Computed values

Calculations on orthorhombic CdPbTa2O7 (cadmium lead tantalum oxide) (space group Imma) with vdW-DF2 (remark: doubtful: it includes the strain energy of another functional's geometry) yield an E_mix (ref. Pb2Ta2O7 and Cd2Ta2O7, both Fd-3m) of -31.08 meV atom⁻¹.